Computed values

Calculations on TaTiW8 [P-1] with OFR2 (remark: doubtful: it includes the strain energy of another functional's geometry) yield an alloy formation enthalpy from the C2/m parent compounds TiW4 and TaW4 of -2.373 meV per atom.